missing oxygen atom with 2 added fluorine atoms near the interface of o-Hf0.5Zr0.5O2(100) on a-Al2O3, 0.0 Å into the a-Al2O3 from interface 1 by HSE06 (remark: one site in one model; a lower structure may be missing; includes a wider rearrangement of the stack; not checked against measurements) => binding energy (positive if bound) relative to 2 separate atoms of interstitial F 6.0 Å into the orthorhombic Hf0.5Zr0.5O2 (Fermi level at the VBM of orthorhombic Hf0.5Zr0.5O2) 7.34 eV